Calculated properties

compound	symmetry	method	V/N [Å3/atom]
BiNaZn	P63mc	r2SCAN	24